MgO in Fm-3m, N on O's site, charge +1, 2 unpaired electrons | r²SCAN | N–Mg distance to the 6 nearest Mg neighbors 2.20 Å | radial force constant k_r between N and each of its 6 nearest Mg neighbours 2.1 eV/Å²